Calculated properties

Crystal  Symmetry  Case  Method  Remark  Result
Si₂₈B₂₄N₅₄C₈H₁₀ model of amorphous SiBCN with 8 at.% hydrogen  -  one NH3 molecule, at one cell's bottleneck, in a ring of 6 Si, 3 B, 2 C and 7 N atoms, centred 1.44 Å from the nearest atom of the undisturbed glass, closest contact N to H 1.99 Å, at the transition state  r²SCAN+rVV10  the glass is a bond-switching model; for the intact gas, which may also react with the glass  harmonic wavenumber ν̃ of the highest-frequency guest mode in a rigid glass matrix 3580 cm⁻¹; harmonic vibrational frequency of the guest's 2nd highest mode with the glass atoms frozen 3500 cm⁻¹; rigid-host harmonic frequency ω of guest mode 3 (in descending order of frequency) 3340 cm⁻¹; rigid-host harmonic frequency ω of guest mode 4 (in descending order of frequency) 1640 cm⁻¹; rigid-host harmonic frequency ω of guest mode 5 (in descending order of frequency) 1590 cm⁻¹; rigid-host harmonic frequency ω of guest mode 6 (in descending order of frequency) 1070 cm⁻¹
outward diffusion of N at the Si-terminated ZrSi2(021) surface  -  axes c < a < b, 1.6 N atoms/nm², from its most stable site up to 2.58 Å deep to that on the surface  rev-vdW-DF2 + harmonic transition-state theory  not checked against measurements; a host atom moved far off its site  log₁₀ k (T = 200 °C, k in s⁻¹) 8.9; log₁₀ k (T = 300 °C, k in s⁻¹) 9.6; log₁₀ k (T = 400 °C, k in s⁻¹) 10.1
zinc-blende AlP  F-43m  Na on Al's site, with the pure elements as reservoirs  HSE06  not checked against measurements  midgap formation energy 3.81 eV; most stable charge state with the Fermi level at midgap -1 e; E_f(q = +1, EF = E_VBM) 3.81 eV; E_f(q = 0, EF = E_VBM) 4.04 eV; E_f(q = -1, EF = E_VBM) 4.96 eV; E_f(q = -2, EF = E_VBM) 6.12 eV
low quartz (SiO₂)  -  Fe(Si), most stable geometry for each charge state  r2SCAN  not checked against measurements  charge-state transition level (0/1+) referenced to the VBM 0.38 eV; pressure dependence of the (+1/0) level above EV, d(ET − EV)/dP 63 meV/GPa; shift per unit pressure of the (+1/0) trap depth measured from the conduction band edge, EC − ET 30 meV/GPa